Computed values

* L12 TiIr3 (Pm-3m): DFT-PBEsol bulk elastic modulus 328 GPa
* disilver sulfide (P2₁2₁2₁, No. 19): PET-OMAD-S (machine-learned potential) bulk elastic modulus 91 GPa
* CaMg₂NP (P4/mmm, No. 123): DFT-PBEsol bulk elastic modulus 85 GPa
* HfW₂Si₆ (C222, No. 21): PET-OMat-S (machine-learned potential) bulk elastic modulus 185 GPa
* BaSrInRh₃O₈ (R3m, No. 160): SevenNet-l3i5 (machine-learned potential) bulk elastic modulus 97 GPa
* LiScAgAl (F4̄3m, No. 216): rev-vdW-DF2 bulk elastic modulus 75 GPa
* ordered Mg₀.₅Hg₀.₅MnTe₂ (Pm, No. 6): PET-OMat-S (machine-learned potential) (remark: not the ground state) bulk elastic modulus 36 GPa
* ordered Ge₀.₂₅Si₀.₇₅ (Cmcm, No. 63): PET-OMAD-S (machine-learned potential) bulk elastic modulus 82 GPa
* Nb₃Mo₂Pd (P4/mmm, No. 123): DFT-PBEsol bulk elastic modulus 218 GPa
* Co₃IrNi (Cm, No. 8): DFT-PBEsol bulk elastic modulus 234 GPa
* AuMn₂Zn (I4̄m2, No. 119): DFT-PBEsol (remark: not the ground state) bulk elastic modulus 125 GPa
* LuSi₂NbO₈ (I4̄m2, No. 119): DFT-PBEsol bulk elastic modulus 214 GPa
* zircon-type yttrium vanadate: DFT-r2SCAN bulk elastic modulus 141 GPa [experimental value: bulk modulus = 138 GPa]
* Zr3GeO8 (C2/m): PET-MAD-S 1.6 (machine-learned potential) bulk elastic modulus 213 GPa
* WTaSi₂ (P6̄m2, No. 187): DFT-PBEsol bulk elastic modulus 207 GPa
* TiFe₃CoAu (R3m, No. 160): DFT-PBEsol (remark: doubtful) bulk elastic modulus 200 GPa
* BaSr3Pd4Ag2 (C2): PET-OMAD-S (machine-learned potential) bulk elastic modulus 57 GPa
* roquesite (copper indium disulfide): DFT-r2SCAN bulk elastic modulus 74 GPa [experimental value: bulk modulus = 71.1 GPa (chalcopyrite)]
* ordered CdBe₂S₁.₅Se₁.₅ (P3m1, No. 156): DFT-PBEsol bulk elastic modulus 72 GPa
* RbY2CsS4 (P-6m2): DFT-PBEsol bulk elastic modulus 46 GPa
* ordered BeHgSe₁.₅S₀.₅ (Pm, No. 6): optPBE-vdW bulk elastic modulus 57 GPa
* TiNbIn₂ (P4/mmm, No. 123): DFT-PBEsol bulk elastic modulus 126 GPa
* Sn₄AsBr₅ (C2/m, No. 12): DFT-PBEsol bulk elastic modulus 13 GPa
* Br4ICl3 (Imm2): rVV10 bulk elastic modulus 15 GPa
* BeMg₃Se₄ (I4̄2m, No. 121): MACE-MPA-0 (machine-learned potential) bulk elastic modulus 54 GPa
* Ba₂HfPdO₆ (Fm3̄m, No. 225): DFT-PBEsol bulk elastic modulus 171 GPa
* Hf₃TiN (Pm3̄m, No. 221): DFT-PBEsol bulk elastic modulus 161 GPa
* RbK4CuO2S (P4/mmm): DFT-PBEsol bulk elastic modulus 27 GPa
* Rb₂AuI (R3̄m, No. 166): DFT-PBEsol bulk elastic modulus 11 GPa
* ScIn₂YN₄ (R3m, No. 160): DFT-PBEsol bulk elastic modulus 183 GPa
* PdAlSn (F4̄3m, No. 216): DFT-PBEsol bulk elastic modulus 105 GPa
* TiRuRhMg (F4̄3m, No. 216): PET-MAD-S 1.6 (machine-learned potential) bulk elastic modulus 152 GPa